First-principles data

C₄H₁₂Br₂CuN₂₀ (space group P4nc, tetragonal) by r2SCAN+D3(BJ)-ATM => direction-averaged hole mass mh (harmonic mean) 1.158 m_0, largest atomic spin magnetic moment 0.688 Bohr magnetons
H16 O4 P2 Si6 (space group P1̄, triclinic) by rVV10 (remark: doubtful) => direction-averaged hole mass mh (harmonic mean) 1.921 m_0